DFT results

| Crystal | Case | Method | Remark | Result |
|---|---|---|---|---|
| clean (111) facet of Cu | reaction HfCl4 → HfCl3* + Cl* at a full inhibitor layer of pivalic acid (bound by tBuCOOH → C5H9O2* + ½ H2; 3.4 per nm²), 1.48 nm² supercell | rev-vdW-DF2//r²SCAN+rVV10 | not checked against measurements; the inhibitors move aside, over an unknown barrier; the top may be a constrained point on the way into the layer | transition-state energy (relative to the separated reactants) 0.99 eV; shift of the transition-state energy by the inhibitor (inhibited less uninhibited surface, each at its best site) 1.63 eV |
| OH-terminated amorphous SiO$_{2}$ (4.1 OH nm⁻²) | reaction O-[C5H13O2Si]* + Mo(NtBu)2(NMe2)2 → O-Mo(NtBu)2(NMe2)* + [C5H13O2Si]NMe2 (Mo(NtBu)2(NMe2)2 = bis(tert-butylimido)bis(dimethylamido)molybdenum) at a full inhibitor layer of trimethoxy(propyl)silane (bound by Si(nPr)(OMe)3 + H* → SiC5H13O2* + CH4O; 2.8 per nm²), 1.45 nm² supercell | HSE06-D3(BJ)//r²SCAN+rVV10 | not checked against measurements; from a constrained structure, not a true saddle; one patch of a glass that a learned potential made; the slab has a lower form | transition-state energy (relative to the separated reactants) 4.30 eV; activation barrier (from the adsorbed state) 5.10 eV |